Simulation summary

With GGA-PBE, we obtain for LaScSi₂O₇ [#5] (under biaxial strain of -3% in the (001) plane) a longest distance from Sc to its first shell of neighbours of 2.223 Å and a strain normal to the (001) plane of 3.280 %.

With GGA-PBE, we obtain for ScPb2TaO6 [Amm2] a longest distance from Sc to its first shell of neighbours of 2.166 Å.

Calculations on ScZr3Si4 [Imm2] with GGA-PBE yield a longest distance from Sc to its first shell of neighbours of 2.946 Å.

With r²SCAN, we obtain for Sc2Ti2O7 [C2/m] (+0.75% biaxial strain in the (010) plane) a longest distance from Sc to its first shell of neighbours of 2.185 Å and a strain normal to the (010) plane of -0.913 %.

Calculations on ordered Sc₀.₇₅In₀.₂₅N [#12] (under biaxial strain of -1.5% in the (001) plane) with GGA-PBEsol yield a longest distance from Sc to its first shell of neighbours of 2.283 Å and a strain normal to the (001) plane of 0.829 %.

Calculations on ordered Sc₀.₆In₀.₄N [#12] (uniaxial strain ∥ [001]: +0.5%) with GGA-PBEsol yield a longest distance from Sc to its first shell of neighbours of 2.297 Å and a mean transverse strain of -0.099 %.

Calculations on ScZrGa₂ [#47] (under biaxial strain of +1% in the (001) plane) with GGA-PBEsol yield a longest distance from Sc to its first shell of neighbours of 3.074 Å and a strain normal to the (001) plane of -1.143 %.

Calculations on ordered Sc₀.₈Al₀.₂N [#12] (under biaxial strain of -2% in the (010) plane) with GGA-PBE yield a longest distance from Sc to its first shell of neighbours of 2.261 Å and a strain normal to the (010) plane of 0.988 %.

Calculations on ScTiN₂ [#59] with GGA-PBE yield a longest distance from Sc to its first shell of neighbours of 2.249 Å.

With GGA-PBEsol, we obtain for Sc2BiFeO6 [Cm] (+1% biaxial strain in the (001) plane) a longest distance from Sc to its first shell of neighbours of 2.098 Å and a strain normal to the (001) plane of -0.627 %.

Calculations on ScNbS₄ [#10] (under biaxial strain of +1.5% in the (100) plane) with PBE+D3(BJ) yield a longest distance from Sc to its first shell of neighbours of 2.580 Å and a strain normal to the (100) plane of -0.577 %.

With GGA-PBEsol, we obtain for scandium tantalate [#36] (under biaxial strain of +1% in the (001) plane) a longest distance from Sc to its first shell of neighbours of 2.557 Å and a strain normal to the (001) plane of -0.511 %.